Calculated properties

[r²SCAN] RbBa2Pt8 [Cm], (110) surface: surface energy = 1.0 J/m²
[r²SCAN] PdPt3Pb4 [P-3m1], (11-20) surface: surface energy = 0.8 J/m²
[r²SCAN] monoclinic BeNa2Se4Si (1 0 -1) surface [Pc]: surface energy = 0.3 J/m²
[PBEsol] hexagonal Cu5N18Zr12 (11-20) surface [P-62m]: surface energy = 1.4 J/m²
[r²SCAN] orthorhombic ordered Mg0.2Cd0.2Zn0.6O (1 1 0) surface [Pna21]: surface energy = 1.1 J/m²
[r²SCAN] orthorhombic Cu2GeS3 (0 1 0) surface [Imm2]: surface energy = 0.4 J/m²
[r²SCAN+rVV10] tetragonal SiTe2 (1 0 0) surface [I-42d]: surface energy = 0.6 J/m²
[r²SCAN+rVV10] orthorhombic CuLiSnTe2 (0 0 1) surface [Pnma]: surface energy = 0.3 J/m²